DFT results

C1 S1 Si1 Zn1(11-20) [R3m, #160], 6.6 Å film | PBEsol | surface energy γ 1.0 J/m2
C1 N4 Si2(1 0 0) [Aea2, #41], 8.3 Å film | PET-OMAD-S (machine-learned potential) | surface energy γ 1.3 J/m2
hcp Ag [P63/mmc], (0001) surface, 7.1 Å film | MS2 (remark: doubtful: it includes the strain energy of another functional's geometry) | surface energy γ 1.1 J/m2 [observed: Ag (Fm-3m): mean surface energy 1.13 J/m² (solid-vapor)]
Ga3 Ti1(1 1 1) [Pm-3m, #221], 9.1 Å film | PET-OMat-S (machine-learned potential) | surface energy γ 0.6 J/m2
ordered AlP0.5As0.25Sb0.25(11-20) [R3m, #160], 8.1 Å film | LDA (remark: doubtful: it includes the strain energy of another functional's geometry) | surface energy γ 0.8 J/m2
As2 Cu1 Ni1 Sr1(1 0 0) [I-4m2, #119], 6.2 Å film | MACE-MPA-0 (machine-learned potential) | surface energy γ 0.8 J/m2
Ni2ZnGa [P4/mmm], (110) surface, 8.1 Å film | SevenNet-0 (machine-learned potential) | surface energy γ 1.1 J/m2
Pt2GeSi [P21/m], (010) surface, 7.3 Å film | r2SCAN+rVV10 | surface energy γ 1.7 J/m2
CuAl2-type Ta2Ni(1 0 1) [I4/mcm, #140], 3.8 Å film | PBE | surface energy γ 2.6 J/m2
F1 Rb1(0 0 1) [Fm-3m, #225], 10.9 Å film | LAK (remark: doubtful: it includes the strain energy of another functional's geometry) | surface energy γ 0.2 J/m2
B2 NiMn(1 1 0) [Pm-3m, #221], 12.2 Å film | MEAM (force field) | surface energy γ 1.0 J/m2
ordered Sn0.5Ge0.5S0.5Te0.5(11-20) [R3m, #160], 6.2 Å film | LDA (remark: doubtful: it includes the strain energy of another functional's geometry) | surface energy γ 0.5 J/m2
Hf1 N3 Zr2(10-10) [P-3m1, #164], 8.4 Å film | PBE | surface energy γ 2.4 J/m2
eta2-AlCu(1 0 0), 15.7 Å film | EAM (force field) | surface energy γ 1.6 J/m2
Bi1 Nb1 O8 Si2(1 0 0) [I-4m2, #119], 6.8 Å film | SevenNet-0 (machine-learned potential) | surface energy γ 0.4 J/m2
F3 Lu1(11-20) [P-3m1, #164], 7.7 Å film | PBEsol (remark: doubtful: it includes the strain energy of another functional's geometry) | surface energy γ 0.5 J/m2